Computed values

compound  space group  system  method  remark  result
wurtzite gallium(III) nitride  -  ε_[1-100] = +2%, uniaxial  WC  -  energy relative to the unstrained structure 3.617 meV per atom
Ta  Im-3m  +4.5% biaxial strain in the (110) plane, other dimensions held  PET-OMat-S (machine-learned potential)  -  energy relative to the unstrained structure 82.92 meV per atom; mean in-plane normal stress in the tension-positive convention 14.73 GPa
monoclinic Ge2BiSb3Te8  Pm, No. 6  biaxial ε∥ = +1%, (001) plane  rev-vdW-DF2  -  energy relative to the unstrained structure 1.285 meV per atom; mean in-plane normal stress in the tension-positive convention 0.663 GPa
trigonal ordered HgS0.5Te0.5  P3m1, No. 156  biaxial ε∥ = +1%, (0001) plane  Stillinger-Weber (force field)  -  energy relative to the unstrained structure 1.295 meV per atom; mean in-plane normal stress in the tension-positive convention 0.737 GPa
Bi5SbSe6  P3m1  +4.5% shear strain between [1-100] and [0001]  LDA  -  energy relative to the unstrained structure 7.328 meV per atom; shear stress component 1.881 GPa
γ-silicon nitride  Fd-3m, No. 227  biaxial ε∥ = +1.5%, (001) plane  non-SCC DFTB (tight binding)  -  energy relative to the unstrained structure -27.48 meV per atom; mean in-plane normal stress in the tension-positive convention -10.46 GPa
orthorhombic ordered In0.75Al0.25P0.5As0.5  Pmm2, No. 25  biaxial ε∥ = +3%, (001) plane  PET-OMat-S (machine-learned potential)  -  energy relative to the unstrained structure 11.67 meV per atom; mean in-plane normal stress in the tension-positive convention 2.300 GPa
orthorhombic titanium orthosilicate (TiSiO4)  Cmmm, No. 65  biaxial ε∥ = -2%, (001) plane  MACE-MPA-0+D3(BJ) (machine-learned potential)  -  energy relative to the unstrained structure 10.74 meV per atom; mean in-plane normal stress in the tension-positive convention -9.757 GPa
cubic BaFeO3  Pm-3m, No. 221  biaxial ε∥ = +0.5%, (001) plane  MACE-MPA-0 (machine-learned potential)  -  energy relative to the unstrained structure 0.388 meV per atom; mean in-plane normal stress in the tension-positive convention 0.945 GPa
orthorhombic CGeSi4  Imm2, No. 44  +3% uniaxial deformation along [100], cell otherwise fixed  SevenNet-l3i5 (machine-learned potential)  doubtful: it relaxed to a cell whose proportions differ from the given one's by over 8%  energy relative to the unstrained structure 7.978 meV per atom; uniaxial normal stress (compression negative) 4.836 GPa
SnGe2Si  Cm  -3% uniaxial strain along [100]  PET-OMat-S (machine-learned potential)  -  energy relative to the unstrained structure 8.052 meV per atom; uniaxial normal stress (compression negative) -3.307 GPa
H2ZnO2  -  2D sheet, biaxially strained in plane by +0.5%  r2SCAN  -  energy relative to the unstrained structure 0.273 meV per atom; average in-plane stress σ2D (+ tensile, − compressive) 0.490 N/m
tetragonal hafnia  -  ε_[001] = +2%, uniaxial  PET-OMat-S (machine-learned potential)  -  energy relative to the unstrained structure 3.445 meV per atom; uniaxial normal stress (compression negative) 4.675 GPa
orthorhombic ordered In0.75Ga0.25Te0.5Se0.5  F222, No. 22  biaxial ε∥ = +1.5%, (010) plane  MACE-MPA-0 (machine-learned potential)  -  energy relative to the unstrained structure 2.227 meV per atom; mean in-plane normal stress in the tension-positive convention 0.756 GPa
Pb2AlNbO6  P4/mmm  +1% biaxial strain in the (001) plane  MACE-MPA-0 (machine-learned potential)  -  energy relative to the unstrained structure 2.280 meV per atom; mean in-plane normal stress in the tension-positive convention 2.809 GPa
α-titanium monoxide  C2/m, No. 12  (001) in-plane biaxial strain of +2%, no out-of-plane cell relaxation  r2SCAN  -  energy relative to the unstrained structure 13.14 meV per atom; mean in-plane normal stress in the tension-positive convention 9.666 GPa